Calculated properties

When V3WRe5Al (I4/mmm) is calculated with DFT (r2SCAN), the shear elastic modulus is 148 GPa and the elastic modulus is 381 GPa.
We ran r²SCAN+rVV10 on tetragonal Mg3ZnSc8Se16 (P-4m2) and found that its shear elastic modulus is 24 GPa and its elastic modulus is 65 GPa.
When rhombohedral Ca2IrSi (R3m) is calculated with r²SCAN+rVV10, the shear elastic modulus is 14 GPa and the elastic modulus is 38 GPa.
When monoclinic Ag2Al2TeS3 (C2) is calculated with DFT (r2SCAN), the shear elastic modulus is 19 GPa and the elastic modulus is 51 GPa.
We ran r²SCAN+U on orthorhombic NaCuO2 (Pnnm) and found that its shear elastic modulus is 39 GPa and its elastic modulus is 99 GPa.
We ran r²SCAN+rVV10 on orthorhombic NaMo3Se3 (Pnma) and found that its shear elastic modulus is 16 GPa and its elastic modulus is 42 GPa.
When Ir2BeSi (P4/mmm) is calculated with DFT (PBEsol), the shear elastic modulus is 111 GPa and the elastic modulus is 295 GPa.
We ran DFT (r2SCAN) on tetragonal HfGa2Al (I4/mmm) and found that its shear elastic modulus is 86 GPa and its elastic modulus is 205 GPa.